Calculated properties

Within HSE06, the (001) surface of RbNaCdO2 [C2/c] (9.6 Å film) is found to have an electron affinity of 1.6 eV. Within r2SCAN+rVV10, the Ag$_2$Cu$_3$F$_8$ (110) surface [C2/m] (10.2 Å thick film) is found to have an electron affinity of 5.5 eV. the K$_3$NbO$_2$S$_2$ (110) surface [Fmm2] (10.3 Å thick film) was studied in HSE06, where its electron affinity equals 2.3 eV. the RbGeF$_2$Cl (010) surface [P2$_1$/m] (18.0 Å thick film) was studied in PBEsol, where its electron affinity equals 2.6 eV. The (100) surface of KCdAs [P4/nmm] (4.5 Å film) was studied in HSE06, where its electron affinity equals 1.6 eV. Within LDA, a sheet of Bi$_2$In$_2$Sb$_2$Te$_9$ [C2/m] (thickness of 2 layers) is found to have an electron affinity of 5.0 eV. Within r2SCAN+D3(BJ), the ZnBi$_2$F$_8$ (010) surface [C2/m] (3.7 Å thick film) is found to have an electron affinity of 3.3 eV. Within LDA, the (11-20) surface of Ca2Zn2SiGe [P-6m2] (4.2 Å film) is found to have an electron affinity of 3.4 eV. Within r2SCAN, the BeGeSb$_2$ (110) surface [I-42d] (10.3 Å thick film) is found to have an electron affinity of 4.7 eV. Within HSE06, the Na$_2$CdSnS$_4$ (100) surface [I-4] (6.4 Å thick film) is found to have an electron affinity of 3.5 eV. Within HSEsol, the CsPb$_2$Cl$_5$ (100) surface [Immm] (6.5 Å thick film) is found to have an electron affinity of 2.8 eV. Within LDA, the KLiZnTe$_2$ (100) surface [C2/m] (12.0 Å thick film) is found to have an electron affinity of 2.6 eV.